At the r²SCAN+rVV10 level, CrMoBr₆ [#84] shows a total magnetic moment per atom of 0.00 μB per atom.
According to DFT (PBE), ScMn₂Pt₄Ga [#65] has a total magnetic moment per atom of 0.00 μB per atom.
According to HSE06 hybrid DFT, NaAlSiS₄ [#82] has a total magnetic moment per atom of 0.00 μB per atom.
At the DFT (PBE) level, TiVS₂ [#164] shows a total magnetic moment per atom of 0.00 μB per atom.
At the r2SCAN meta-GGA level, MoOs₃Si₂ [#123] shows a total magnetic moment per atom of 0.00 μB per atom.
According to r2SCAN meta-GGA, RbBaCu₂Te₄ [#99] has a total magnetic moment per atom of 0.00 μB per atom.
According to DFT (PBE), CrS2 [Pnnm] has a total magnetic moment per atom of 0.67 μB per atom.
According to DFT (PBE), Ni₂Se [#225] has a total magnetic moment per atom of 0.00 μB per atom.
According to HSE06 hybrid DFT, YAc₂GaO₆ [#148] has a total magnetic moment per atom of 0.00 μB per atom.
At the r2SCAN meta-GGA level, Li3Ni2Sb2 [I-42d] shows a total magnetic moment per atom of 0.00 μB per atom.
At the r2SCAN meta-GGA level, CsAu₃O₄ [#12] shows a total magnetic moment per atom of 0.00 μB per atom.
According to r2SCAN meta-GGA, NaY(CO₃)₂ [#176] has a total magnetic moment per atom of 0.00 μB per atom.
According to r2SCAN meta-GGA, Na2WTcO6 [R3] has a total magnetic moment per atom of 0.00 μB per atom.
According to r2SCAN meta-GGA, Co₇Ge [#229] has a total magnetic moment per atom of 1.61 μB per atom.
At the r²SCAN+rVV10 level, Mn₂ZrSn [#225] shows a total magnetic moment per atom of 1.51 μB per atom.
According to r²SCAN+rVV10, Li₅GeN₃ [#59] has a total magnetic moment per atom of 0.00 μB per atom.